LiMg2AlTe4 (space group I-4), carriers: holes; full matrix elements in PBEsol, on HSE06's bands; hole mobility from full matrix elements: 44 cm²/(V s)
BeNNa (space group P-6m2), carriers: holes; full matrix elements in PBEsol, on HSE06's bands; hole mobility from full matrix elements: 17 cm²/(V s)
chalcopyrite GaLiTe2, carriers: holes; full matrix elements in PBEsol, on HSE06's bands; hole mobility from full matrix elements: 140 cm²/(V s)
BaH3Li (space group Pm-3m), carriers: holes; full matrix elements in PBEsol, on HSE06's bands; hole mobility from full matrix elements: 510 cm²/(V s)